Computed values

| Formula | System | Method | Remark | Result |
|---|---|---|---|---|
| InGaZnO4 quenched into the amorphous state at 3 K ps⁻¹ | Zn atom (bonded to 4 O; 3.51 Å from the defect) at an O vacancy (charge +2; the missing O was bonded to 1 In and 2 Ga; nearest metals Ga at 2.4 Å, Zn at 2.7 Å, Ga at 2.7 Å, In at 2.8 Å and Zn at 2.8 Å) | HSE06 on r2SCAN geometries | such values missed their lab check; a learned potential made the glass | ⁶⁷Zn NMR quadrupolar coupling parameter C_Q -26.6 MHz |
| amorphous In-Zn oxide (In:Zn = 1:5) | Zn atom (bonded to 4 O; 3.13 Å from the defect) at interstitial H (charge -1; as H on metal; nearest metals Zn at 1.7 Å, Zn at 1.9 Å, Zn at 2.3 Å, Zn at 2.6 Å and Zn at 3.1 Å) | r2SCAN | such values missed their lab check; a learned potential made the glass; usually not the lowest form at this charge | ⁶⁷Zn NMR quadrupolar coupling parameter C_Q 27.5 MHz; EFG asymmetry parameter η 0.23 |
| amorphous In-Ga-Zn oxide (In:Ga:Zn = 1:3:6) | Zn atom (bonded to 5 O; 3.73 Å from the defect) at an O vacancy holding two H (charge 0; as two H on metals; the missing O was bonded to 1 In, 1 Ga and 2 Zn; nearest metals Ga at 1.8 Å, Zn at 1.8 Å, Zn at 2.5 Å, In at 2.9 Å and Zn at 3.5 Å) | r2SCAN | such values missed their lab check; a learned potential made the glass; includes a lasting rearrangement of the glass | ⁶⁷Zn NMR quadrupolar coupling parameter C_Q -11.1 MHz; EFG asymmetry parameter η 0.76 |
| a-InGaZnO (In:Ga:Zn = 1:1:2) | Zn atom (bonded to 4 O at 1.87 to 2.15 Å), defect-free, quenched sample 2 | HSE06 on r2SCAN geometries | such values missed their lab check; a learned potential made the glass | ⁶⁷Zn NMR quadrupolar coupling parameter C_Q -30.8 MHz |